α-cristobalite SiO2(101) with 4.9 single silanols per nm², C atom (in C12H21O5Ti; bonded to O and 3 C; one of 2 alike) of the adsorbed product of the step O-Ti(C5Me5)(OMe)2* + O3 → O-Ti(OMe)2(C5Me5O3)* (earlier: Ti(C5Me5)(OMe)3 binds at O-H and loses OMe as MeOH), coverage 0.61 per nm² by r2SCAN ΔSCF on r2SCAN+rVV10 geometries (remark: not checked against measurements; the product may have lower forms) -> core-level C 1s binding-energy shift (relative to C bonded to 3 C and Ti in gaseous Ti(C5Me5)(OMe)3) 2.34 eV, initial-state part of the C 1s shift (relative to C bonded to 3 C and Ti in gaseous Ti(C5Me5)(OMe)3) 2.52 eV, final-state (screening) part of the C 1s shift (relative to C bonded to 3 C and Ti in gaseous Ti(C5Me5)(OMe)3) -0.18 eV
bare monoclinic HfO2(-111), C atom (bonded to 3 H and N; C-N 1.45 Å; one of 9 alike) of intact adsorbed Ta(NMe2)5, coverage 0.76 per nm² by PBEsol ΔSCF on r2SCAN+rVV10 geometries (remark: not checked against measurements; partly dissociated, with a bond stretched by over 18%) -> core-level C 1s binding-energy shift relative to C bonded to 3 H and N in gaseous Ta(NMe2)5 0.13 eV